Within WC, orthorhombic La2YNbO7 [Ama2] (remark: doubtful) is found to have a CBM effective mass of 1.70 m0.
Within optB88-vdW, orthorhombic GeZnSnO4 [Imma] is found to have a CBM effective mass of 0.99 m0.
tetragonal Ba2CaPbTi4O12 [I4mm] was studied in DFT (PBEsol) (remark: doubtful), where its CBM effective mass equals 0.63 m0.
Within DFT (LDA), an atomically thin sheet of Cr2I3Br3 (remark: doubtful) is found to have a CBM effective mass of 1.97 m0.
An atomically thin sheet of trigonal H2NiO2 [P-3m1] (3 layers thick) was studied in DFT (LDA), where its CBM effective mass equals 1.58 m0.
A sheet of Al2TeSe was studied in DFT (r2SCAN), where its CBM effective mass equals 0.43 m0.
Within vdW-DF-cx, orthorhombic Ge2TeSe [Pmc2_1] (remark: doubtful) is found to have a CBM effective mass of 0.24 m0.
An atomically thin sheet of SnSSe was studied in DFT (LDA), where its CBM effective mass equals 0.32 m0.
Within DFT (PBE), tetragonal HfO2 [P4_2/nmc] (remark: doubtful: the result may have an error that comes from the set-up or the analysis) is found to have a CBM effective mass of 0.87 m0.
Within PBE+D3(BJ), an atomically thin sheet of monoclinic In4Se3S [Pm] (2 layers thick) is found to have a CBM effective mass of 0.17 m0.
monoclinic In2TeSe [Cm] was studied in r²SCAN+D3(BJ), where its CBM effective mass equals 0.12 m0.
Within DFT (PBE), tetragonal Al4Sb2AsBi [I-42m] is found to have a CBM effective mass of 0.06 m0.
monoclinic WMoTe4 [C2/m] was studied in DFT (LDA) (remark: doubtful), where its CBM effective mass equals 0.48 m0.
monoclinic Al6As3Sb2P [Cm] was studied in PBE+D4 (remark: doubtful), where its CBM effective mass equals 0.34 m0.
tetragonal Zr3GeO8 [I-42m] was studied in DFT (PBEsol) (remark: doubtful), where its CBM effective mass equals 1.23 m0.
monoclinic InGaSc2O6 [Cm] was studied in DFT (PBEsol), where its CBM effective mass equals 0.46 m0.
Within DFT (LDA), Mg3Hg2S2Te3 [Cm] is found to have a CBM effective mass of 0.11 m0.
An atomically thin sheet of trigonal Hf3ZrS8 [P-3m1] (1L) was studied in GLLB-SC, where its CBM effective mass equals 0.46 m0.
LaSi2TaO8 [I-4m2] was studied in DFT (PBEsol) (remark: doubtful), where its CBM effective mass equals 2.15 m0.
Within LAK, trigonal Hf4SeS7 [P3m1] is found to have a CBM effective mass of 0.58 m0.
orthorhombic VSn3O8 [Immm] was studied in DFT (PBEsol) (remark: doubtful), where its CBM effective mass equals 3.82 m0.
Within PBEsol+D3(BJ), SnSiO4 [Pmn21] is found to have a CBM effective mass of 0.29 m0.
Within DFT (r2SCAN), monoclinic SnSi5 [P2_1/m] is found to have a CBM effective mass of 0.27 m0.
orthorhombic Cs2PbCdBr3Cl3 [Pmmm] was studied in DFT (r2SCAN), where its CBM effective mass equals 0.34 m0.